Simulation summary

OFR2 predicts that AgAu₉In₂ [P4/mmm] has a density of states within about 0.4 eV of the Fermi energy of 0.317 states/eV per atom.